Crystal; System; Functional; Remark; Longitudinal surface stress along the 5.19 Å edge of the surface cell (negative if compressive) [N/m]; Surface stress τ transverse to the 5.19 Å unit-cell edge (τ > 0 tensile) [N/m]; Shear surface stress abs(f12) (axis 1 along the 5.19 Å lattice vector) [N/m]
antipolar o-HfO2 (010) film (Pbca, freestanding, 6 cation layers thick); indexed using lattice parameters 10.0, 5.2 and 5.0 Å, applied biaxial strain of +3%, nothing adsorbed; r²SCAN+rVV10; "not checked against measurements; it may have no barrier to the lower form; only metastable"; -6.07; -3.96; 1.33